| Crystal | System | Theory | Remark | IP [eV] |
|---|---|---|---|---|
| Zn3NiBr8 | nanosheet | LDA | - | 6.5 |
| Bi2Se3 | nanosheet | PBEsol | - | 5.9 |
| NiO8Cl2 | nanosheet, biaxial strain ε_∥ = -0.5% | PBEsol | - | 7.7 |
| BiSbTe3 | nanosheet, biaxial strain ε_∥ = +1.6% | PBE0@PBE | doubtful | 5.7 |
| PtSSe | nanosheet, biaxial strain ε_∥ = +1.5% | PBEsol | - | 5.9 |
| MgSnS2 | nanosheet, uniaxial Δa/a_0 = +2%, with a the shortest lattice vector | PBE+rVV10L | doubtful | 6.1 |
| GeS | nanosheet, uniaxial Δa/a_0 = -0.75%, with a the shortest lattice vector | HSE06@PBE | - | 5.6 |
| Sb2S3 | nanosheet, biaxial strain ε_∥ = -1.5% | optB88-vdW | - | 5.6 |
| PbZrBr6 | sheet, +3% biaxial strain in its plane | PBEsol | - | 7.0 |
| WMoTe4 | nanosheet, uniaxial Δa/a_0 = +1.5%, with a the shortest lattice vector | HSE03 | - | 5.0 |
| GeSb2SeTe3 | nanosheet, uniaxial Δa/a_0 = -1%, with a the shortest lattice vector | PBE | doubtful | 5.8 |
| Bi2Al2As3Br3 | nanosheet | rVV10 | doubtful | 5.3 |
| InGaSe3 | nanosheet, +2% in-plane uniaxial strain perpendicular to the shortest lattice vector, other dimensions fixed | LDA | doubtful | 6.4 |
| InTe | nanosheet, same cell size and shape as InSe | HSE06@PBE | - | 5.1 |
| SnPtSe4 | sheet, +2% biaxial strain in its plane | LDA | - | 5.8 |
| BeSiCSe | nanosheet | r²SCAN | doubtful | 5.2 |
| BiSb3Se6 | sheet | HSE06 | doubtful: the cells may differ in a second way, such as a distortion that only some of them made, so their differences needn't come from the stated change | 5.6 |
| CdF2 | nanosheet, biaxial strain ε_∥ = +3% | PW91 | - | 8.7 |
| InSbSeTe2 | nanosheet, biaxial strain ε_∥ = -1% | LDA | doubtful: the k-points may have missed a band edge, or a crossing of bands | 5.6 |
| BiVBr6 | nanosheet | WC | - | 5.8 |
| ZrSnS2Se2 | sheet, -2% uniaxial strain along a shortest lattice vector | LAK | doubtful | 6.2 |
| SnSb2Te4 | sheet | rev-vdW-DF2 | - | 4.9 |
| CdBr2 | nanosheet | PBE+D3(BJ) | - | 7.2 |
| GeSb2Te4 | nanosheet | PBE | doubtful | 4.6 |